Computed values

When the gas-phase dissociation Ir(EtCp)(C2H4)2 → Ir(EtCp)(C2H4) + C2H4 is calculated with PBE0-D3(BJ)//ωB97X-D3(BJ) (remark: not checked against measurements), the dissociation energy at 0 K is 2.17 eV.

When RuH(PF3)2 → Ru(PF3)2 + H (gas phase) is calculated with ωB97M-V//ωB97X-D3(BJ) (remark: not checked against measurements; a ground state's spin is unsure), the dissociation energy at 0 K is 2.79 eV.

When Si2Br6 → SiBr3SiBr2 + Br (gas phase) (parent molecule: hexabromodisilane) is calculated with B2GP-PLYP-D3(BJ)//ωB97X-D3(BJ) (remark: not checked against measurements), the dissociation energy at 0 K is 3.74 eV.

When the gas-phase dissociation AlMe2(OAc) → AlMe(OAc) + CH3 is calculated with ωB97M-V//ωB97X-D3(BJ) (remark: not checked against measurements), the dissociation energy at 0 K is 3.83 eV.

We ran B2GP-PLYP-D3(BJ)//ωB97X-D3(BJ) on the gas-phase dissociation Ir(CO)(CNMe) → Ir(CNMe) + CO (CNMe: methyl isocyanide) (remark: not checked against measurements) and found that its dissociation energy at 0 K is 2.40 eV.

When the gas-phase dissociation TiF4(AsH3) → TiF3(AsH3) + F is calculated with ωB97M-V//ωB97X-D3(BJ) (remark: not checked against measurements), the dissociation energy at 0 K is 5.39 eV.

When TeHF → TeF + H (gas phase) is calculated with B2GP-PLYP-D3(BJ)//ωB97X-D3(BJ) (remark: not checked against measurements), the dissociation energy at 0 K is 2.52 eV.

We ran CCSD(T)//ωB97X-D3(BJ) on the gas-phase dissociation HfCl2(OEt) → HfCl(OEt) + Cl (remark: not checked against measurements; the spin-orbit correction may lower a closed shell slightly too much) and found that its dissociation energy at 0 K is 4.98 eV.

When the gas-phase dissociation CuCp(C2H4) → CuCp + C2H4 is calculated with PBE0-D3(BJ)//ωB97X-D3(BJ) (remark: not checked against measurements), the dissociation energy at 0 K is 1.83 eV.

When the gas-phase dissociation InH(NEt2) → In(NEt2) + H is calculated with r2SCAN-D4//ωB97X-D3(BJ) (remark: not checked against measurements), the dissociation energy at 0 K is 1.13 eV.

When the gas-phase dissociation CoHF → CoH + F is calculated with r2SCAN-D4//ωB97X-D3(BJ) (remark: not checked against measurements), the dissociation energy at 0 K is 4.93 eV.

We ran B2GP-PLYP-D3(BJ)//ωB97X-D3(BJ) on the gas-phase dissociation AsH2(OSiMe3) → AsH(OSiMe3) + H (remark: not checked against measurements) and found that its dissociation energy at 0 K is 2.83 eV.

We ran B2GP-PLYP-D3(BJ)//ωB97X-D3(BJ) on HfCl(NH3) → HfCl + NH3 (gas phase) (remark: not checked against measurements; spin-contaminated) and found that its dissociation energy at 0 K is 1.18 eV.

We ran r2SCAN-D4//ωB97X-D3(BJ) on the gas-phase dissociation Al(CH2SiMe3)Cl2 → AlCl2 + CH2SiMe3 (remark: not checked against measurements) and found that its dissociation energy at 0 K is 3.39 eV.

When the gas-phase dissociation IrCp(PMe3) → Ir(PMe3) + Cp is calculated with B2GP-PLYP-D3(BJ)//ωB97X-D3(BJ) (remark: not checked against measurements), the dissociation energy at 0 K is 3.19 eV.

When B(SiCl3)Cl2 → BCl2 + SiCl3 (gas phase) is calculated with PBE0-D3(BJ)//ωB97X-D3(BJ) (remark: not checked against measurements), the dissociation energy at 0 K is 3.59 eV.

We ran PBE0-D3(BJ)//ωB97X-D3(BJ) on the gas-phase dissociation SiH(OMe)3 → SiH(OMe)2 + OCH3 (remark: not checked against measurements) and found that its dissociation energy at 0 K is 4.90 eV.

We ran ωB97M-V//ωB97X-D3(BJ) on the gas-phase dissociation SiF(NHMe) → Si(NHMe) + F (remark: not checked against measurements) and found that its dissociation energy at 0 K is 6.39 eV.

We ran PBE0-D3(BJ)//ωB97X-D3(BJ) on the gas-phase dissociation AlF3(OMe2) → AlF3 + Me2O (remark: not checked against measurements) and found that its dissociation energy at 0 K is 1.47 eV.

We ran CCSD(T)//ωB97X-D3(BJ) on the loss of one Co atom from Co(OH) to give OH in the gas phase (remark: not checked against measurements) and found that its dissociation energy at 0 K is 3.77 eV.

We ran r2SCAN-D4//ωB97X-D3(BJ) on the gas-phase dissociation Sn(nBu)Cl2 → Sn(nBu)Cl + Cl (remark: not checked against measurements) and found that its dissociation energy at 0 K is 2.74 eV.

We ran PBE0-D3(BJ)//ωB97X-D3(BJ) on SiFCl2Br → SiCl2Br + F (gas phase) (remark: not checked against measurements) and found that its dissociation energy at 0 K is 6.25 eV.

We ran B2GP-PLYP-D3(BJ)//ωB97X-D3(BJ) on SiHF → SiH + F (gas phase) (remark: not checked against measurements) and found that its dissociation energy at 0 K is 6.10 eV.

We ran B2GP-PLYP-D3(BJ)//ωB97X-D3(BJ) on GeH(NH2)3 → Ge(NH2)3 + H (gas phase) (remark: not checked against measurements) and found that its dissociation energy at 0 K is 3.38 eV.